Computed values

Compound	Space group	System	Functional	Remark	Result
Cu	Fm-3m, no. 225	N_i–S_Cu defect pair, 108-site supercell, pair separation 3.97 Å, 1 common host neighbor, N coordinated by 6 Cu	r2SCAN meta-GGA	not checked against measurements; may not be converged with the k-mesh	pair binding energy (positive when binding is favorable) -0.030 eV
individual Rh atom on free-standing graphene with a pore-6 defect (six atoms of one ring removed) and 6 O substitutionals on the rim sites	-	-	RPBE on r2SCAN+rVV10 geometries	the same calculation in r2SCAN+rVV10 missed its lab check	binding strength at the deepest site, measured from the isolated atom (positive if bound) 1.47 eV; ETS − E_free atom for penetration through the sheet 0.16 eV; energy of the lowest-energy site referenced to the adatom on the pristine sheet -0.56 eV; transition-state energy for passing through the sheet, relative to an adatom on the pristine sheet 1.07 eV
Al	Fm-3m	Mn-H pair (Mn on Al's site and interstitial H), 108-site supercell, 1.73 Å apart, sharing 3 host neighbours, H beside 3 Al	r2SCAN meta-GGA	not checked against measurements; the functionals find different magnetic states	pair binding energy (positive when binding is favorable) 0.100 eV
single Mg atom on free-standing monolayer 1H-MoSe2 with a V_MoSe6 vacancy complex (one Mo and its six Se neighbours missing)	-	-	HSE06+rVV10 on r2SCAN+rVV10 geometries	the same calculation in r2SCAN+rVV10 missed its lab check; the empty opening is metastable	binding strength at the deepest site, measured from the isolated atom (positive if bound) 3.91 eV; energy of the lowest-energy site referenced to the adatom on the pristine sheet -3.52 eV